AgPdY (Cmcm, orthorhombic) / r²SCAN+rVV10 / plasma frequency ω<sub>p</sub> along a 4.77 eV / ω<sub>p</sub> (E ∥ b) 3.62 eV / c-axis plasma frequency 4.35 eV / plasma frequency maximized over polarization directions 4.77 eV
VTi<sub>2</sub>O<sub>4</sub> (Cmmm, orthorhombic), temperature: 300 / Boltzmann equation in the hybrid HSE06 (remark: without scattering by spins) / average lattice thermal conductivity at 300 K (HSE06) 22.49 W/m·K / smallest principal value of the HSE06 BTE lattice thermal conductivity tensor at 300 K 17.83 W/m·K / lattice thermal conductivity anisotropy ratio κ<sub>max</sub>/κ<sub>min</sub> at 300 K (BTE, HSE06) 1.50
RuZnLaSrO<sub>6</sub> (Pc, monoclinic) / DFT-HSE06 / calculated E<sub>gap</sub> 2.61 eV
TaRb<sub>2</sub>F<sub>7</sub> (Pmmn, orthorhombic) / TASK / excess of the minimum direct energy gap over E<sub>g</sub> (DFT, TASK functional) 0.00 eV